## half-Heusler niobium iron antimonide, +4.5% shear strain between [001] and [110]
r²SCAN results
energy relative to the unstrained structure: 7.901 meV per atom
shear stress σ_s: 3.244 GPa

## diantimony tritelluride (Sb2Te3) (R-3m), -4.5% biaxial strain in the (0001) plane
PBE+D3(BJ) results
energy relative to the unstrained structure: 28.44 meV per atom
mean biaxial stress (tension positive): -3.356 GPa

## zinc-blende cadmium(II) telluride, +3% biaxial strain in the (111) plane, other dimensions held
PET-MAD-S 1.6+D3(BJ) (machine-learned potential) results
energy relative to the unstrained structure: 16.39 meV per atom
mean biaxial stress (tension positive): 2.401 GPa

## Ta3SbO10 (Pm), +2.25% uniaxial strain along [010]
GGA-PBE results
energy relative to the unstrained structure: 12.82 meV per atom
applied uniaxial stress (σ > 0 for tension): 13.11 GPa

## SiGe (Ama2), -2% uniaxial strain along [010]
Tersoff (force field) results
energy relative to the unstrained structure: 2.796 meV per atom
applied uniaxial stress (σ > 0 for tension): -2.082 GPa

## Ag2InGaTe4 (Fmm2), +3.6% uniaxial strain along [010], other dimensions held
PET-OMAD-S (machine-learned potential) results
energy relative to the unstrained structure: 8.652 meV per atom
applied uniaxial stress (σ > 0 for tension): 2.330 GPa

## galena (lead monosulfide), +1.5% biaxial strain in the (001) plane
PET-OMat-S (machine-learned potential) results
energy relative to the unstrained structure: 4.612 meV per atom
mean biaxial stress (tension positive): 1.754 GPa

## wurtzite ZnS (P63mc), -2% biaxial strain in the (0001) plane
Stillinger-Weber (force field) results
energy relative to the unstrained structure: 6.674 meV per atom
mean biaxial stress (tension positive): -3.105 GPa

## tetragonal barium metatitanate (P4mm), +1% biaxial strain in the (001) plane
GGA-PBE results
energy relative to the unstrained structure: 1.927 meV per atom
mean biaxial stress (tension positive): 2.319 GPa

## WAl4 (Cm), -0.5% uniaxial strain along [001]
PET-OMAD-S (machine-learned potential) results
energy relative to the unstrained structure: 0.239 meV per atom
applied uniaxial stress (σ > 0 for tension): -0.978 GPa

## beta′-molybdic anhydride (P21/c), -0.5% biaxial strain in the (001) plane
GGA-PBEsol results
energy relative to the unstrained structure: 0.164 meV per atom
mean biaxial stress (tension positive): -0.586 GPa

## kesterite-type Cu2ZnGeTe4, +1.6% biaxial strain in the (001) plane, other dimensions held
LDA results
energy relative to the unstrained structure: 5.298 meV per atom
mean biaxial stress (tension positive): 1.951 GPa